DFT results

crystal  symmetry  case  functional  remark  result
α-Ga2O3  R-3c, #167  zinc incorporated on the gallium sublattice, charge -1  r2SCAN  -  on-site force constant of Zn (softest direction) 7.5 eV/Å²; on-site force constant of Zn (intermediate direction) 13.4 eV/Å²; on-site force constant of Zn (stiffest direction) 13.4 eV/Å²
wurtzite BeO  P63mc  Zn on Be's site, charge -2  HSE06  -  on-site force constant of Zn (softest direction) 10.6 eV/Å²; on-site force constant of Zn (intermediate direction) 12.2 eV/Å²; on-site force constant of Zn (stiffest direction) 19.7 eV/Å²
beta-Si3N4  -  zinc at an interstitial site, charge +2  PBEsol  rough, as an atom is too loosely held to be harmonic  on-site force constant of Zn (softest direction) 1.3 eV/Å²; on-site force constant of Zn (intermediate direction) 7.0 eV/Å²; on-site force constant of Zn (stiffest direction) 7.0 eV/Å²
MgO  -  zinc at an interstitial site, charge +2  r2SCAN  -  on-site force constant of Zn (in any direction) 23.9 eV/Å²
monoclinic ZrO2  P21/c  Zn on Zr's site, charge -2  PBEsol  -  on-site force constant of Zn (softest direction) 4.3 eV/Å²; on-site force constant of Zn (intermediate direction) 6.6 eV/Å²; on-site force constant of Zn (stiffest direction) 8.5 eV/Å²
BN  F-43m, #216  zinc at an interstitial site, charge +2  PBEsol  from a small supercell, whose images affect the defect strongly  on-site force constant of Zn (softest direction) 11.4 eV/Å²; on-site force constant of Zn (intermediate direction) 31.0 eV/Å²; on-site force constant of Zn (stiffest direction) 46.1 eV/Å²
Si  -  zinc at an interstitial site, charge +1, 1 unpaired electron  r2SCAN  -  on-site force constant of Zn (in any direction) 5.3 eV/Å²
c-BAs  -  zinc incorporated on the boron sublattice, charge -1  PBEsol  -  on-site force constant of Zn (in any direction) 14.5 eV/Å²
wurtzite AlN  P63mc  Zn on Al's site, charge -1  r2SCAN  -  on-site force constant of Zn (softest direction) 11.3 eV/Å²; on-site force constant of Zn (intermediate direction) 12.2 eV/Å²; on-site force constant of Zn (stiffest direction) 12.2 eV/Å²